{"compound": "the reaction PF* → F* + P* on Rh(211)", "method": "RPBE//rev-vdW-DF2", "remark": "not checked against measurements", "reaction energy with each species adsorbed separately [eV]": 0.01}
{"compound": "clean AlN(000-1) with a 2×2 Al-adatom reconstruction", "system": "reaction In(CH3)3(g) → In(CH3)2* + CH3* (dissociative adsorption; In(CH3)2 goes to the N rest atom and CH3 to the Al adatom) at an adatom and the nearest rest atom (bare Al and bare N), 1.00 nm² surface cell", "method": "ωB97M-V//r²SCAN+rVV10", "remark": "not checked against measurements", "best-site reaction energy, separated reactants to product (best of the sites found) [eV]": -2.51}
{"compound": "Si0.5Ge0.5(100)-(2×1), with one F on each dimer atom", "system": "etch step (*Ge)2(*GeF)SiF + F2(g) → (*Ge)2SiF2 + *GeF2 (F2 breaking the Si-Ge dimer bond), site with one Si atom initially bonded to one F (1.59 Å) and three Ge (2.38, 2.39, 2.46 Å), 1.22 nm² surface cell", "method": "HSE06-D3(BJ)//r²SCAN+rVV10", "remark": "not checked against measurements; one random arrangement of the alloy", "E(product) − E(separated reactants) [eV]": -7.41}
{"compound": "Ru(C2H5)(CO)* fragmentation step giving Ru(C2H5)* + CO* on an Ru(0001) slab", "method": "RPBE//rev-vdW-DF2", "remark": "this method puts whole depositions too far uphill", "reaction energy with each species adsorbed separately [eV]": -0.30}